| Formula | Symmetry | System | Theory | Remark | Result |
|---|---|---|---|---|---|
| 2H-tin(IV) sulfide | #164 | P_S center, in the growth regime where the defect forms most readily | r²SCAN+rVV10 with HSE06 band edges | further charges may be stable | formation energy E_f of the defect with charge +3 for a Fermi level at the top of the valence band -1.24 eV; formation energy E_f of the defect with charge +2 for a Fermi level at the top of the valence band 0.00 eV; formation energy E_f of the defect with charge +1 for a Fermi level at the top of the valence band 0.77 eV; formation energy E_f of the defect with charge 0 for a Fermi level at the top of the valence band 1.81 eV; formation energy E_f of the defect with charge -1 for a Fermi level at the top of the valence band 2.95 eV |
| MgZnTe2 | #122 | F_Te center, in the growth regime where the defect forms most readily | r²SCAN+rVV10 with HSE06 band edges | - | formation energy E_f of the defect with charge +1 for a Fermi level at the top of the valence band 0.43 eV; formation energy E_f of the defect with charge -1 for a Fermi level at the top of the valence band 3.75 eV; formation energy E_f of the defect with charge -2 for a Fermi level at the top of the valence band 6.85 eV; formation energy E_f of the defect with charge -3 for a Fermi level at the top of the valence band 9.64 eV |
| Bi2WO6 | Pca21 | Bi vacancy, site 4a at 0.02 0.08 0, in the growth that favours it most | r²SCAN with HSE06 band edges | - | formation energy E_f of the defect with charge +3 for a Fermi level at the top of the valence band 2.34 eV; formation energy E_f of the defect with charge +2 for a Fermi level at the top of the valence band 2.21 eV; formation energy E_f of the defect with charge +1 for a Fermi level at the top of the valence band 3.08 eV; formation energy E_f of the defect with charge 0 for a Fermi level at the top of the valence band 4.76 eV; formation energy E_f of the defect with charge -1 for a Fermi level at the top of the valence band 6.26 eV; formation energy E_f of the defect with charge -3 for a Fermi level at the top of the valence band 8.11 eV |
| 2H-molybdenum(IV) sulfide | #194 | Cl_S center, in the growth regime where the defect forms most readily | r²SCAN+rVV10 with HSE06 band edges | further charges may be stable; The perfect crystal gains by a distortion that a defect or a carrier set off in another calculation, so it is probably unstable at 0 K, and these numbers are for the undistorted form | formation energy E_f of the defect with charge +1 for a Fermi level at the top of the valence band 0.52 eV; formation energy E_f of the defect with charge -1 for a Fermi level at the top of the valence band 2.99 eV |